First-principles data

- Mg3Al (Pm-3m): r2SCAN N(EF) 0.37 per eV per atom
- cubic SnZnIrRh (F-43m): r2SCAN number of electrons in occupied 4d states per Rh atom 8.6, rhodium 4d band centre (filled states only, Fermi level at zero) -2.99 eV, number of electrons in occupied 5d states per Ir atom 8.4, iridium 5d band centre (filled states only, Fermi level at zero) -3.25 eV, number of electrons in occupied 3d states per Zn atom 10, zinc 3d band centre (filled states only, Fermi level at zero) -7.84 eV
- monoclinic SrSnP2O8 (C2/c): r2SCAN electron DOS mass mde 0.67 m0, effective density of states at the conduction band edge at 300 K 1.4e+19 cm^-3, gap to the next-higher conduction band 0.54 eV, mh 2.4 m0, valence band DOS mass 2.7 m0, Nv at 300 K 1.1e+20 cm^-3
- monoclinic Bi2K5F12 (C2/m): r2SCAN closest Bi–F contact distance 2.23 Å, closest K–F contact distance 2.56 Å
- Rb2AgPbBr5 (Cmc21): r2SCAN+rVV10 average partial charge on rubidium by Bader partitioning 0.84 e, average partial charge on silver by Bader partitioning 0.46 e, average partial charge on lead by Bader partitioning 1.19 e, average partial charge on bromine by Bader partitioning -0.67 e
- trigonal NiPo2 (P-3m1): r2SCAN+rVV10 N(EF) 0.56 per eV per atom
- orthorhombic Hf3Ge2P (Immm): r2SCAN mean ε2 over 800–2500 nm (interband only, no Drude term) 16
- tetragonal GaRh3Y2Si4 (P-4m2): r2SCAN lightness (L*) 71, a* (CIELAB colour) 5, b* -1, chroma C* 5
- Y2TiPt3Ge4 (P-4m2): r2SCAN spectral reflectance R(λ) at 450 nm 45 %, spectral reflectance R(λ) at 550 nm 51 %, spectral reflectance R(λ) at 633 nm 51 %, spectral reflectance R(λ) at 650 nm 52 %
- tetragonal RhSrGe2Si (I4mm): r2SCAN unscreened plasma energy of the conduction electrons 4.52 eV, lowest principal unscreened plasma frequency 4.26 eV, lowest plasmon frequency 15.22 eV, negative of the ratio of the real to the imaginary part of the permittivity at 633 nm 0.72, percentage of solar radiation absorbed by an opaque slab 38 %, VLT (10 nm film) 39 %
- tetragonal Ni14CrTa (P4/mmm): r2SCAN unsigned quadrupole coupling constant (QCC) of Cr 5.64 MHz, highest nuclear quadrupole resonance frequency of chromium 2.82 MHz
- tetragonal ScSr2O3I (P4/nmm): r2SCAN + spin-orbit coupling magnitude of the valence-band spin splitting 0.00 meV, valence-band spin-splitting strength αv 0.00 eV Å, spin-splitting energy ΔE (CB) 0.00 meV, linear spin-splitting coefficient of the conduction band 0.00 eV Å